First-principles data

t-phase HfO2 (space group P42/nmc) with 37.5 cation% Ce, stress-free, one quasi-random Hf20Ce12O64 cell by HSE (remark: not checked against measurements; the tetragonal cell is distorted, and is tetragonal only on average) => shortest edge of the pseudocubic cell 5.197 Å, middle edge of the pseudocubic cell 5.215 Å, longest edge of the pseudocubic cell 5.309 Å
tetragonal (P42/nmc) Hf0.5Zr0.5O2 with Ca on 9.38% of the cation sites and compensating vacancies on 4.69% of the O sites, stress-free, one quasi-random Zr15Hf14Ca3O61 cell by GGA-PBEsol (remark: not checked against measurements; the tetragonal cell is distorted, and is tetragonal only on average; nearer to cubic than to tetragonal) => shortest edge of the pseudocubic cell 5.101 Å, middle edge of the pseudocubic cell 5.112 Å, longest edge of the pseudocubic cell 5.119 Å